Calculated properties

SnSiGe₂O₈ (P-1) / DFT (LDA) / directional harmonic mean hole mass ⟨1/mh*⟩⁻¹: 1.383 mₑ
emplectite CuBiS₂, (010) surface plane, slab thickness = 5.8 Å / DFT (PBEsol) / specific surface energy: 0.46 J/m2
MnFeNi (P3m1), (11-20) surface plane, slab thickness = 3.6 Å / DFT (r2SCAN) / net magnetization: 2.49 μB per atom
ZrTiN₂ (R-3m) / DFT (PBEsol) / unit cell dimension a: 3.101 Å / c-axis lattice parameter: 30.40 Å
MgCd₄HgSeS₅ (Cm) / SevenNet-0 (machine-learned potential) / ΔHf: -0.67 eV atom⁻¹
B2 LuIr (Pm-3m), Sc substituting for Lu, 6.25% Sc / DFT (r2SCAN) (remark: doubtful) / electronic DOS in a window of about ±0.4 eV centered on the Fermi energy: 0.344 states/eV per atom
marcasite-type RuAs₂ (Pnnm), substitutional Ir impurity at the Ru site, 1 out of 8 / DFT (PBE) / unit cell dimension a: 5.488 Å / b lattice parameter: 6.234 Å / c-axis lattice parameter: 3.024 Å / average distance from the impurity site to the 6 nearest atoms: 2.509 Å / relative change in volume per atom: 0.421 %
CaCN₂ (R-3m), (11-20) surface plane, slab thickness = 3.7 Å / HSE06@PBE / calculated direct band gap: 4.590 eV
In₂SeS (R3m), isolated sheet, 1 layer thick / PBE0@PBE (remark: doubtful) / ionization potential: 7.15 eV
WMoSe₄ (Pmmn), isolated sheet, number of layers: 2 / MACE-MPA-0+D3(BJ) (machine-learned potential) / cleaving energy: 0.50 J/m2
hexagonal Na3Sb (P63/mmc) / hybrid DFT (HSE06) / calculated widest DOS gap near the Fermi level EF: 1.091 eV / calculated energy separation between the highest filled and lowest empty states: 1.091 eV; vs experiment: band gap = 1.1 eV (α)
Ta₂CrSi₆ (C222), (001) surface plane, slab thickness = 12.9 Å / DFT (PBE) (remark: doubtful: it includes the strain energy of another functional's geometry) / specific surface energy: 2.22 J/m2
LiCdSn (P6₃/mmc), (11-20) surface plane, slab thickness = 4.8 Å / DFT (PBEsol) / electronic DOS in a window of about ±0.2 eV centered on the Fermi energy: 0.481 states/eV per atom
Cd4Zn3HgSe8 (Cm) / DFT (PBE) / me*: 0.05 mₑ
karelianite (V₂O₃) / DFT (PBEsol) / net magnetization: 0.44 μB per atom
GaSnTe₂ (P4/mmm), (110) surface plane, slab thickness = 12.2 Å / DFT (r2SCAN) / mean NN distance: 2.943 Å / film thickness t from the outermost nuclear positions: 9.637 Å / min. internuclear distance: 2.819 Å
V₂WC₃ (P-62c) / PET-MAD-S 1.6 (machine-learned potential) / average volume per atom: 9.6 Å³ per atom
monoclinic HfO₂ (P2₁/c), (001) surface plane, slab thickness = 7.9 Å / PET-MAD-S 1.6 (machine-learned potential) / specific surface energy: 1.59 J/m2
BiSbCr2O6 (R3) / DFT (PBE) / ΔHf: -1.41 eV atom⁻¹
RuCoNi (P2₁/m) / DFT (PBE) / electronic DOS in a window of about ±0.2 eV centered on the Fermi energy: 1.443 states/eV per atom / spin polarization near EF: -16.63 % / highest spin magnetic moment among all atomic sites: 1.071 μ_B
TiCoNiSi₆ (P3m1) / DFT (r2SCAN) / electronic DOS in a window of about ±0.4 eV centered on the Fermi energy: 0.240 states/eV per atom
LuNi2B2C (I4/mmm), (100) surface, 3.4 Å film / DFT (r2SCAN) / electronic DOS in a window of about ±0.2 eV centered on the Fermi energy: 0.490 states/eV per atom
H4FeO2Cl2 (C2/m), N substituting for O, 25% N / DFT (PBE) / calculated widest DOS gap near the Fermi level EF: 0.232 eV / calculated energy separation between the highest filled and lowest empty states: 0.169 eV
ScInN₂ (C2/m) / PET-OMat-S+D3(BJ) (machine-learned potential) / ΔHf: -0.98 eV atom⁻¹